DFT results

Crystal & Space group & System & Theory & Average volume per atom [Å3/atom] \\
\hline
Au$_4$Sc & I4/m, tetragonal & - & PET-OMat-S (machine-learned potential) & 18.1 \\
WV$_4$Zr & F$\bar{4}$3m, cubic & - & LDA & 14.5 \\
zinc-blende MgSe & F$\bar{4}$3m, cubic & - & LDA & 25.3 \\
YRuGa & P-62m & - & HISS & 18.2 \\
SnBi2Se2Te2 & R3m & -1.6% biaxial strain in the (0001) plane & r2SCAN+rVV10 & 30.9 \\
SnNi$_2$Sb & P$\bar{6}$m2, hexagonal & -1.2% (0001) biaxial strain & MACE-MPA-0 (machine-learned potential) & 17.4 \\
Ga3AlN4 & P-43m & - & GGA-PBEsol & 11.1 \\
Ga$_2$BP$_3$ & P3m1, trigonal & -0.75% (0001) biaxial strain & GGA-PBEsol & 16.9 \\